First-principles data

Calculations on Nb2AsP in Cm, no. 8 with LDA yield a ΔH_f of -0.94 eV atom⁻¹. Calculations on K5H4Br in Immm with PBEsol yield a ΔH_f of -0.52 eV atom⁻¹. With r2SCAN, we obtain for KGaSn in P63/mmc a ΔH_f of -0.28 eV atom⁻¹. With PBEsol, we obtain for Cd6Te5Se in P31m a ΔH_f of -0.41 eV atom⁻¹. Calculations on RuNiCuAl3 in P4mm with r2SCAN+rVV10 yield a ΔH_f of -0.57 eV atom⁻¹. With PBEsol, we obtain for Au2ZnGeTe2Se2 in P1, no. 1 a ΔH_f of -0.12 eV atom⁻¹. Calculations on CaCN2 in R-3m, no. 166 with LDA yield a ΔH_f of -1.07 eV atom⁻¹. As measured, CaCN2 (R-3m) has a formation enthalpy of -85 kcal/mol (298 K). Calculations on Ta2Mo3C2N3 in P-6m2, no. 187 with r2SCAN yield a ΔH_f of -0.58 eV atom⁻¹. With PET-OMat-S (machine-learned potential), we obtain for SrCoZn6 in P4/mmm, no. 123 a ΔH_f of -0.06 eV atom⁻¹. With PBEsol, we obtain for SrAuPdSi2 in I-4m2, no. 119 a ΔH_f of -0.67 eV atom⁻¹. With MACE-MPA-0 (machine-learned potential), we obtain for Ga5N4Sb in I-4m2 (remark: doubtful: it relaxed to a cell whose proportions differ from the given one's by over 8%) a ΔH_f of -0.28 eV atom⁻¹. With rMS-RPBEl, we obtain for TiZrMoIr in F-43m a ΔH_f of -0.54 eV atom⁻¹.